{"formula": "Sc5C3As", "sg": "C2/m", "xc": "DFT (r2SCAN)", "net magnetization [μB per atom]": 0.00}
{"formula": "Ag22Cd14Zn8S9", "sg": "Amm2, no. 38", "xc": "r2SCAN+rVV10", "density [g/cm³]": 7.99, "ΔE vs. competing phases [meV atom⁻¹]": 49, "cohesive energy [eV/atom]": 2.76, "density of states at the Fermi energy [per eV per atom]": 0.17}
{"formula": "(102)-oriented NaMn2NS surface", "sg": "P4mm, no. 99", "xc": "DFT (r2SCAN)", "remark": "may be polar", "specific surface energy [J/m^2]": 0.70}
{"formula": "RbBaLuIrO6", "sg": "F-43m, no. 216", "xc": "DFT (r2SCAN)", "average volume per atom [Å³/atom]": 14.1}
{"formula": "VSb2O6", "sg": "P-31m, no. 162", "xc": "r2SCAN+U", "E_form [eV/atom]": -1.78}
{"formula": "Ru2P2Se", "sg": "Cmmm, no. 65", "xc": "r2SCAN+rVV10", "E_form [eV/atom]": -0.34}
{"formula": "NaBaP", "sg": "P6_3/mmc, no. 194", "xc": "HSEsol", "calculated band-gap energy [eV]": 1.20}
{"formula": "BaTiP2", "sg": "Cmcm", "xc": "DFT (r2SCAN)", "net magnetization [μB per atom]": 0.00}